polar orthorhombic Hf<sub>0.5</sub>Zr<sub>0.5</sub>O<sub>2</sub>(111) thin film (space group Pca2_1) with platinum (111) top and bottom electrodes shorted together, 6 cation planes thick, ordered alloy, fcc Pt strained to fit the film, abrupt single-domain model, polarization counted from cubic fluorite, with 1/2 O added for each outermost cation at its top interface, polarized away from the top interface, at the interface that the polarization points toward / r2SCAN+rVV10 (remark: not checked against measurements; an electrode reconstructed) / N<sub>contacts</sub>/A for O(film)–Pt(electrode) 6.6 per nm² / shortest O(film)–Pt(electrode) distance 2.06 Å / average O(film)–Pt(electrode) contact distance 2.11 Å / N<sub>contacts</sub>/A for Hf(film)–Pt(electrode) 13.3 per nm² / shortest Hf(film)–Pt(electrode) distance 2.85 Å / average Hf(film)–Pt(electrode) contact distance 3.28 Å
single Co adatom on the Ta(110) surface whose outermost layer is one-quarter Pt / transition-state theory on RPBE with r2SCAN+rVV10's prefactor (remark: not checked against measurements; the added element's arrangement is assumed) / single-path hopping rate in the most favourable direction at 25 °C 8.4 s⁻¹ / single-path hopping rate in the most favourable direction at 100 °C 2000 s⁻¹ / single-path hopping rate in the most favourable direction at 250 °C 1e+06 s⁻¹ / single-path hopping rate in the most favourable direction at 400 °C 3.2e+07 s⁻¹
α-cristobalite SiO2(101) with 4.9 single silanols per nm², reaction O-La(C5H5)2* + H2O → O-La(C5H5)(OH)* + CpH (co-reactant's ligand exchange; following O-H* + LaCp3 → O-La(C5H5)2* + CpH; the grafted La is bonded to two O and two OH of the surface), 1.63 nm² cell / r2SCAN+rVV10 (remark: not checked against measurements) / reactant E<sub>ad</sub> (negative for exothermic adsorption) -0.84 eV / reaction energy from separated reactants to separated products 0.30 eV / reaction energy from isolated reactants to adsorbed products (before desorption) -0.14 eV / ΔE<sub>des</sub> (gaseous product) 0.44 eV
A-La<sub>2</sub>O<sub>3</sub>, Hf<sub>La</sub>-Sr<sub>La</sub> complex, charge +1, spin 1/2, about C1 symmetry, nucleus: O with 1 Hf at 2.01 Å and 3 La at 2.52 to 2.81 Å, part of the defect, 2.42 Å from the atom with the most spin / hybrid DFT (HSE06) (remark: a lower, rearranged state exists) / Fermi contact hyperfine coupling a<sub>iso</sub> of ¹⁷O -41.2 MHz / ¹⁷O anisotropic hfi parameter (A∥ − a)/2 -36.4 MHz / ¹⁷O quadrupolar coupling constant C<sub>Q</sub> -3.61 MHz / quadrupole asymmetry parameter 0.24 / N↑ − N↓ in the atom's Voronoi cell 0.222 electrons / local s-channel spin population (PAW-sphere projection) 0.007 electrons
initially bare m-WO<sub>3</sub>(001) at an oxygen replacement density of 5.5 nm⁻², with 2 Cl taking the place of each O, 1.08 nm^2 surface supercell / r2SCAN+rVV10 (remark: a rebuilt layer, which a real surface needn't reach) / mean net atomic charge (Bader) of added Cl with 1 W neighbours -0.46 e / mean Cl-W bond length for added Cl bonded to 1 W 2.290 Å
AlN, Fe<sub>Al</sub>, charge 0, spin 5/2, about C3v symmetry, nucleus: N with 4 Al at 1.89 to 1.90 Å, 3.07 Å from the atom with the most spin / PBEsol on HSE06 geometries / isotropic part of the nitrogen-14 hyperfine tensor 0.26 MHz / ¹⁴N dipolar HFCC A<sub>dip</sub> (A∥ = A<sub>iso</sub> + 2A_dip) 0.25 MHz / ¹⁴N nuclear quadrupole coupling constant 0.01 MHz / N↑ − N↓ in the atom's Voronoi cell 0.012 electrons
extra Ag atom at an interstitial site near the amorphous Al<sub>2</sub>O<sub>3</sub>/amorphous InGa<sub>3</sub>Zn<sub>2</sub>O<sub>8</sub> interface, 1.5 Å inward from interface 2 in amorphous InGa<sub>3</sub>Zn<sub>2</sub>O<sub>8</sub>, bonded to 4 O at q = +3 and to 3 O + 1 Zn at q = +1 / DFT (r2SCAN) (remark: one site in one model; a metastable level in HSE06; the glass itself may hold the carrier; includes a wider rearrangement of the stack; the defect moves or rebonds away from this site; not converged with the cell's size) / ε(+3/+1) − E<sub>VBM</sub>, a-InGa<sub>3</sub>Zn<sub>2</sub>O<sub>8</sub> 0.12 eV
cyclo-CCH<sub>2</sub>CH<sub>2</sub>CHCHCH<sub>2</sub>CHCH adsorbed on Rh(100) / RPBE//rev-vdW-DF2 (remark: the same calculation in rev-vdW-DF2 missed its lab check) / energy of formation from CH<sub>4</sub>(g) and H<sub>2</sub>(g) 9.11 eV
TaN [P-62m], B trapped at a vacancy of N, B next to 5 Ta / DFT (r2SCAN) (remark: rough, from a coarse k-mesh) / defect relaxation volume 3.2 Å³
O interstitial (O_i) near the interface, m-HfO<sub>2</sub>(001) on a-SiO<sub>2</sub>, 5.1 Å into the monoclinic HfO2 from interface 2, bonded to 3 Hf + 1 O at charge +2, bonded to 3 Hf at charge -2 / TASK (remark: one site in one model; the defect moves or rebonds away from this site; not converged with the cell's size; the same calculation in HSE06 missed its lab check) / effective U for charge state +1 0.12 eV
3C-SiC [F-43m], N on C's site next to interstitial H, 3C polytype, charge 0, C2v symmetry, local vibrational mode: the highest of 4 / DFT (r2SCAN) / deuterium isotopic shift Δν in the harmonic approximation (D substituted for the defect H) -453.7 cm-1 / harmonic frequency ratio r = ω(H)/ω(D) for deuterium substitution of the defect's hydrogen 1.379
polar Pca2₁ HfO<sub>2</sub> containing Be on 3.12% of cation sites together with compensating O-site vacancies on 1.56% of O sites, one Hf<sub>31</sub>BeO<sub>63</sub> quasi-random supercell as a single-domain (111) film, equibiaxial strain of -2%, Voigt axes set with 1 on the long axis and 3 on the polarization vector counted from the fluorite structure / DFT (PBEsol) (remark: not checked against measurements) / elastic modulus C44 90 GPa / elastic modulus C55 97 GPa / elastic modulus C66 131 GPa
pristine iridium (111) substrate, Cl atom (in a molecule with no bond to the surface; bonded to Si; one of 6 alike) of intact adsorbed Si2Cl6, adsorbate coverage of 0.98 per nm² / PBEsol ΔSCF on r2SCAN+rVV10 geometries (remark: not checked against measurements; at best metastable, as a reacted form is lower) / ΔBE(Cl 2p3/2) vs. Cl bonded to Si in Si<sub>2</sub>Cl<sub>6</sub>(g) (adsorbate-free surface work function Φ added) -1.10 eV
gas-phase oxidative addition of CH3CH2I to RuCl2(CO)2 to form Ru(C2H5)Cl2I(CO)2 / transition-state theory with Eckart tunneling on r2SCAN-D4//ωB97X-D3(BJ) (remark: the same calculation in ωB97M-V missed its lab check on rates; may be far slower at low pressure; backside and radical paths weren't searched) / log₁₀ of the rate coefficient in cm³ molecule⁻¹ s⁻¹ at 100 °C in the high-pressure limit -21.2 / log₁₀ of the rate coefficient in cm³ molecule⁻¹ s⁻¹ at 200 °C in the high-pressure limit -20.1 / log₁₀ of the rate coefficient in cm³ molecule⁻¹ s⁻¹ at 300 °C in the high-pressure limit -19.2 / log₁₀ of the rate coefficient in cm³ molecule⁻¹ s⁻¹ at 400 °C in the high-pressure limit -18.6
amorphous Ga-Zn oxide (Ga:Zn = 1:2), O atom (bonded to 4 Zn; 3.48 Å from the defect) at an O vacancy (charge +2; the missing O was bonded to 1 Ga and 3 Zn; nearest metals Ga at 2.1 Å, Zn at 2.3 Å, Zn at 2.4 Å, Zn at 2.5 Å and Zn at 3.2 Å) / HSE06 on r2SCAN geometries (remark: such values missed their lab check; a learned potential made the glass) / electric quadrupole coupling constant C_Q of the O-17 nucleus 4.25 MHz
non-crystalline AlF<sub>3</sub>, ligand transfer F* + TiCl4 → Cl* + TiFCl3, which hands Cl to a top Al atom (originally bonded to 5 F), 1.39 nm^2 surface supercell / ωB97M-V//r2SCAN+rVV10 (remark: not checked against measurements; one site of one small amorphous model) / binding energy of the reactant on the surface before reaction (negative if bound) -0.80 eV / reaction energy from the separated reactants to the separated products 0.06 eV / reaction energy from the separated reactants to the adsorbed products, before desorption -0.99 eV / E<sub>des</sub>(product) 1.04 eV
S_Si–H complex near the Si(001)/Si<sub>3</sub>N<sub>4</sub> interface, z = 3.3 Å into Si, with z = 0 at interface 1 / TASK (remark: one site in one model; shallow levels aren't counted; includes a wider rearrangement of the stack) / stable defect charge at E<sub>F</sub> − E<sub>V</sub> = 0, with E<sub>V</sub> that of Si 1 e / stable defect charge at the n-type limit of the Si gap (E<sub>F</sub> = E<sub>CBM</sub>) -1 e
pristine (110) facet of Mo, ordered monolayer of the phosphonic acid C11H25O3P (R-PO(OH)2 → RPO3H* + ½ H2, R = undecyl) / rev-vdW-DF2 (remark: not checked against measurements; a small difference, which magnifies errors) / grafting energy per additional molecule between grafting densities of 3.58 and 4.09 nm⁻² (negative = favourable) -4.1 eV
clean Ge(001)-(2×1) surface, band of the antisymmetric B-H stretch of BH2 bonded to two Ge (one mode per cell) at the reacting site after the step BH3(g) → BH2* + H* (at the two atoms of one dimer (bare Ge and bare Ge)), supercell cross-section 2.6 nm² / DFT (PBEsol) (remark: other bonds also changed, which the equation doesn't show; the product may have lower forms) / vibrational frequency in the harmonic approximation 2523 cm-1
a free-standing (001) film of 2 cation layers cut from antipolar orthorhombic (Pbca) HfO2, indexed on a 10.0 × 5.2 × 5.0 Å cell, bare / r2SCAN+rVV10 (remark: not checked against measurements; the film left that phase as it relaxed, and what it became depends on the search) / excess stress per surface in the direction of the 5.21 Å cell edge (positive values tensile) 0.44 N/m / excess stress per surface transverse to the 5.21 Å cell edge (positive values tensile) 1.26 N/m / absolute excess shear stress per surface along the 5.21 Å lattice vector 0.00 N/m
rhombohedral perovskite AlLaO<sub>3</sub>, Nb<sub>La</sub>, chemical potentials referenced to the elemental phases / hybrid DFT (HSE06) (remark: a hybrid suits this metal reservoir poorly; not checked against measurements) / defect formation enthalpy with the Fermi energy at midgap 5.07 eV / equilibrium charge state for a mid-gap Fermi level 2 e / defect formation energy at the valence band maximum (q = +2) -0.41 eV / defect formation energy at the valence band maximum (q = +1) 2.36 eV / defect formation energy at the valence band maximum (q = 0) 5.73 eV / defect formation energy at the valence band maximum (q = -1) 10.68 eV
amorphous InGaZnO<sub>4</sub> (a-InGaZnO<sub>4</sub>), O atom (bonded to 1 In and 2 Ga; to 1 In, 2 Ga and 1 Zn without the defect; 2.75 Å from the defect) at an O vacancy holding one H (charge -1; as H on metal; the missing O was bonded to 1 In, 1 Ga and 1 Zn; nearest metals Zn at 1.7 Å, In at 1.9 Å, Ga at 2.3 Å, Ga at 2.6 Å and Ga at 3.1 Å) / LAK on r2SCAN geometries (remark: such values missed their lab check; a learned potential made the glass; it may ionize in a larger cell; metals trap two of the electrons, and in HSE06 such forms are almost never as stable as charge +1) / electric quadrupole coupling constant C_Q of the O-17 nucleus 4.48 MHz
MoSi<sub>2</sub> [I4/mmm], Co<sub>i</sub> / optB86b-vdW on r2SCAN geometries (remark: not checked against measurements; may not be converged with the cell's size) / heat of solution of Co from bulk cobalt 1.93 eV
the reaction CH3OH* → CH3* + OH* on Ru(0001) precovered with 1.3 hfac per nm², 1.59 nm² cell, hfac: hexafluoroacetylacetonate / RPBE//rev-vdW-DF2 (remark: not checked against measurements) / reaction energy at infinite separation of the adsorbed species -0.50 eV